First-principles data

crystal, space group, functional, result
TiPdAl, P63/mmc, MACE-MPA-0 (machine-learned potential), average volume per atom 15 Å^3/atom
Pd7Zn, Fm-3m, PET-MAD-S 1.6 (machine-learned potential), ΔEf -0.2 eV atom⁻¹
Mg2CdZnO4, P-4m2, BLYP, effective mass of electrons 0.26 m₀
Ba2Sr2CaO5, Cm, r2SCAN meta-GGA, ΔEf -2.9 eV atom⁻¹